Simulation summary

[GFN1-xTB (tight binding)] Ru, +1.6% (0001) biaxial strain: energy relative to the unstrained cell = 10.27 meV/atom, mean in-plane stress, positive in tension = 6.735 GPa
[r²SCAN] TaPt2Ni (space group No. 139), [001] axis strained by +3%, remaining dimensions unchanged (remark: doubtful): energy relative to the unstrained cell = 15.77 meV/atom
[EAM (force field)] Co5CuTi6 (space group No. 65), (100) in-plane biaxial strain of +2%, no out-of-plane cell relaxation: energy relative to the unstrained cell = 9.904 meV/atom, mean in-plane stress, positive in tension = 5.298 GPa
[rev-vdW-DF2] YLuCl2Br4 (space group No. 5), +0.75% (001) biaxial strain: energy relative to the unstrained cell = 0.324 meV/atom, mean in-plane stress, positive in tension = 0.293 GPa
[rVV10] C22H14N2O2S (space group No. 15), -0.8% (100) biaxial strain: energy relative to the unstrained cell = 0.121 meV/atom, mean in-plane stress, positive in tension = -0.186 GPa
[PET-OMat-S (machine-learned potential)] CeRhIn (space group No. 189), (0001) in-plane biaxial strain of +1.5%, no out-of-plane cell relaxation: energy relative to the unstrained cell = 5.920 meV/atom, mean in-plane stress, positive in tension = 2.729 GPa
[SevenNet-0 (machine-learned potential)] Co5Ni (space group No. 65), +1.6% strain applied along the [100] axis: energy relative to the unstrained cell = 0.905 meV/atom, uniaxial stress, positive in tension = 1.655 GPa
[r²SCAN] α′-Ga2S3 (space group No. 9), +1.2% (001) biaxial strain: energy relative to the unstrained cell = 1.101 meV/atom, mean in-plane stress, positive in tension = 0.842 GPa